Calculated properties

PBEsol + non-self-consistent spin-orbit coupling on rescaled r2SCAN geometries predicts that a freestanding 1.04 nm (0001) film of trigonal Pt₂Al₃ (space group P3̄m1, trigonal) (10 atomic layers, Al termination top and bottom, bulk-truncated d12(Al–Pt) = 0.97 Å) has an electronic density of states at the Fermi energy, N(EF) of 0.224 states/(eV atom).

G0W0@ωB97X-D3(BJ)//ωB97X-D3(BJ) gives gaseous Rh(Me-amd)(cod) (name: (1,5-cyclooctadiene)(N,N'-dimethylacetamidinato)rhodium) (remark: not checked against measurements) a binding energy of occupied level 7, counted from the highest, with levels of like energy grouped of 10.4 eV, a binding energy of occupied level 8, counted from the highest, with levels of like energy grouped of 10.9 eV, a binding energy of occupied level 9, counted from the highest, with levels of like energy grouped of 11.2 eV, a binding energy of occupied level 10, counted from the highest, with levels of like energy grouped of 11.6 eV, a binding energy of occupied level 11, counted from the highest, with levels of like energy grouped of 12.2 eV and a binding energy of occupied level 12, counted from the highest, with levels of like energy grouped of 12.3 eV.